[r2SCAN] CsCl-type InRh (No. 221): density = 10.97 g cm⁻³, energy relative to competing phases = -46 meV per atom, atomization energy per atom = 4.42 eV atom⁻¹, density of states at the Fermi energy = 0.65 per eV per atom
[r2SCAN] Ag2Ba (No. 191): density = 6.57 g cm⁻³, energy relative to competing phases = -35 meV per atom, atomization energy per atom = 2.88 eV atom⁻¹, density of states at the Fermi energy = 0.34 per eV per atom
[r2SCAN+rVV10] Tl3GeTe3 (No. 2): density = 7.45 g cm⁻³, energy relative to competing phases = -15 meV per atom, atomization energy per atom = 2.93 eV atom⁻¹ [experiment: density 7.68 g/cm³ (triclinic, calculated from X-ray cell)]
[r2SCANh] Mg18Hg17MnS36 (C2): density = 4.85 g cm⁻³, energy relative to competing phases = 32 meV per atom
[r2SCAN] SnPt2Tb (No. 194): density = 13.72 g cm⁻³, energy relative to competing phases = -26 meV per atom, density of states at the Fermi energy = 0.45 per eV per atom
[r2SCAN] CeAu5Cd (I-4m2): density = 14.45 g cm⁻³, energy relative to competing phases = -5 meV per atom, atomization energy per atom = 3.67 eV atom⁻¹, density of states at the Fermi energy = 0.44 per eV per atom
[r2SCAN+rVV10] rock-salt YN: density = 5.87 g cm⁻³, energy relative to competing phases = -345 meV per atom, atomization energy per atom = 6.61 eV atom⁻¹ [experiment: density 5.89 g/cm³ (X-ray density), cohesive energy 1197 kJ/mol (heats of formation)]
[r2SCAN] AlFe14Si (No. 123): density = 7.27 g cm⁻³, energy relative to competing phases = 71 meV per atom, atomization energy per atom = 4.64 eV atom⁻¹, density of states at the Fermi energy = 0.48 per eV per atom
[r2SCAN] Co3Ge2 (No. 166): density = 8.24 g cm⁻³, energy relative to competing phases = 59 meV per atom, atomization energy per atom = 4.41 eV atom⁻¹, density of states at the Fermi energy = 0.38 per eV per atom
[r2SCAN] ScAgBa2O4 (No. 123): density = 5.71 g cm⁻³, energy relative to competing phases = -12 meV per atom, atomization energy per atom = 5.51 eV atom⁻¹
[r2SCAN+rVV10] Sc6SbS4 (No. 63): density = 4.09 g cm⁻³, energy relative to competing phases = 21 meV per atom, atomization energy per atom = 5.47 eV atom⁻¹, density of states at the Fermi energy = 0.67 per eV per atom
[HSE06] Cr2Mg28AgCaO32 (No. 42): density = 3.88 g cm⁻³, energy relative to competing phases = 94 meV per atom
[r2SCAN+D4] Pt2S3 (No. 166): density = 8.89 g cm⁻³, energy relative to competing phases = 86 meV per atom, density of states at the Fermi energy = 0.20 per eV per atom
[r2SCAN+rVV10] BaSiP2 (No. 15): density = 3.85 g cm⁻³, energy relative to competing phases = -17 meV per atom, atomization energy per atom = 4.43 eV atom⁻¹
[OFR2] PdMn (No. 123): density = 9.51 g cm⁻³, density of states at the Fermi energy = 0.11 per eV per atom
[r2SCAN] Nb2TiSi6 (No. 21): density = 5.16 g cm⁻³, energy relative to competing phases = 0 meV per atom, atomization energy per atom = 5.60 eV atom⁻¹, density of states at the Fermi energy = 0.23 per eV per atom
[r2SCAN+rVV10] In8CuAs7S32 (No. 82): density = 3.53 g cm⁻³, energy relative to competing phases = 156 meV per atom, atomization energy per atom = 3.27 eV atom⁻¹
[r2SCAN+rVV10] In2GeTe (No. 166): density = 6.88 g cm⁻³, energy relative to competing phases = 127 meV per atom, atomization energy per atom = 3.04 eV atom⁻¹, density of states at the Fermi energy = 0.53 per eV per atom
[r2SCAN+U] V3MgO8 (No. 14): density = 3.40 g cm⁻³, energy relative to competing phases = 3 meV per atom [experiment: V3MgO8 (orthorhombic): density 3.42 g/cm³ (from X-ray cell)]
[r2SCAN] La2Zn3Ga5 (P-4m2): density = 6.97 g cm⁻³, energy relative to competing phases = -8 meV per atom, atomization energy per atom = 3.24 eV atom⁻¹, density of states at the Fermi energy = 0.22 per eV per atom
[r2SCAN] Hf3Sn2 (P4/mbm): density = 11.66 g cm⁻³, energy relative to competing phases = 75 meV per atom, atomization energy per atom = 5.48 eV atom⁻¹, density of states at the Fermi energy = 0.64 per eV per atom
[r2SCAN+rVV10] Ta2Cr2O11 (No. 166): density = 5.08 g cm⁻³, energy relative to competing phases = -8 meV per atom, atomization energy per atom = 6.08 eV atom⁻¹
[r2SCAN+rVV10] ZrTl2Te3 (No. 11): density = 7.39 g cm⁻³, energy relative to competing phases = -5 meV per atom, atomization energy per atom = 3.75 eV atom⁻¹
[r2SCAN] AlLa2Ge3 (No. 44): density = 6.04 g cm⁻³, energy relative to competing phases = 23 meV per atom, atomization energy per atom = 4.61 eV atom⁻¹, density of states at the Fermi energy = 0.40 per eV per atom